First-principles data

* LiCl (Immm), O substituting for Cl, under +1.6% of biaxial strain in the (110) plane, 1 in 16: DFT (PBEsol) total magnetization of the cell 1 μ_B, maximum site-projected spin moment 0.724 μ_B
* Ta2O5 (C2/m), Sn incorporated on the Ta sublattice, dopant: Sn, 25%: DFT (PBE) total magnetization of the cell 1 μ_B, maximum site-projected spin moment 0.430 μ_B
* ordered W0.25Mo0.75S2 (Pmm2), neutral Mo vacancy (site 1 of 3), 24 atoms/cell: DFT-LDA (remark: doubtful: the moment doesn't fit the electron count, so bands are partly filled on this k-mesh) total magnetization of the cell 1.699 μ_B, maximum site-projected spin moment 0.238 μ_B
* ordered Ge1.5Si1.5N4 (P31c), neutral N vacancy (next to 3 Si), 28 atoms/cell: revPBE (remark: doubtful) total magnetization of the cell 1 μ_B
* ZnO, N incorporated on the O sublattice, dopant: N, 12.5%: PBEsol+D3 (remark: doubtful: the moment doesn't fit the electron count, so bands are partly filled on this k-mesh) total magnetization of the cell 0.658 μ_B, maximum site-projected spin moment 0.296 μ_B
* Mg2TiGeO6 (R3), neutral Mg vacancy (site 2 of 2), 40 atoms/cell: r2SCAN meta-GGA total magnetization of the cell 2 μ_B, maximum site-projected spin moment 0.326 μ_B
* La2FeAlO6 (R-3), neutral Al vacancy, 40 atoms/cell: PBE+U total magnetization of the cell 17 μ_B, maximum site-projected spin moment 4.264 μ_B
* O3-type NaCrS2, P incorporated on the S sublattice, site fraction 1/14: AM05 total magnetization of the cell 20 μ_B, maximum site-projected spin moment 3.079 μ_B
* ordered In0.5Ga0.5Se, Pb incorporated on the In sublattice in a sheet, site fraction 1/9: DFT-LDA (remark: doubtful) total magnetization of the cell 0.492 μ_B, maximum site-projected spin moment 0.108 μ_B
* InGa2Al3P6 (Cm), neutral Al vacancy (site 3 of 3), 36 atoms/cell: PBE+D3 total magnetization of the cell 1 μ_B, maximum site-projected spin moment 0.323 μ_B
* AlGa2As3 (Imm2), Fe substituting for Ga, 1 in 10: DFT (PBE) (remark: doubtful: the moment doesn't fit the electron count, so bands are partly filled on this k-mesh) total magnetization of the cell 4.795 μ_B, maximum site-projected spin moment 3.244 μ_B
* sinoite (Si2N2O), Sb incorporated on the Si sublattice, site fraction 1/12: PBE+D3(BJ) total magnetization of the cell 1 μ_B, maximum site-projected spin moment 0.476 μ_B
* ordered Ge0.5Si0.5O2 (I4_1md), Bi incorporated on the Ge sublattice, site fraction 1/6: SCAN (remark: doubtful) total magnetization of the cell 0.500 μ_B, maximum site-projected spin moment 0.154 μ_B
* Zn3In2S6 (P3m1), Al incorporated on the Zn sublattice (site 3 of 3), site fraction 1/9: vdW-DF-cx (remark: doubtful) total magnetization of the cell 0.001 μ_B, maximum site-projected spin moment 0.000 μ_B
* ordered HfSn0.5Si0.5O4 (I-4m2), neutral Hf vacancy (4-fold site), 24 atoms/cell: r2SCAN meta-GGA total magnetization of the cell 4 μ_B, maximum site-projected spin moment 0.498 μ_B
* chalcopyrite CuAlS2 (I-42d), neutral Cu-on-Al antisite, 32-atom cell: DFT (PBEsol) (remark: doubtful) total magnetization of the cell 0.376 μ_B, maximum site-projected spin moment 0.040 μ_B